1. Pd3Te2 (space group R32): r2SCAN+rVV10 ΔEf -0.39 eV atom⁻¹
2. CsWO2(AsO4) (space group Fddd): PBE0 ΔEf -1.84 eV atom⁻¹